DFT results

## PtTe(0001) (R-3m) on a Sr3SnO(110) (Pm-3m) substrate
r2SCAN+rVV10 results
work per unit area to separate the interface into two free surfaces: 1.00 J/m^2
shortest nearest-neighbor distance across the interface: 3.13 Å
work function difference (PtTe minus Sr3SnO): 2.88 eV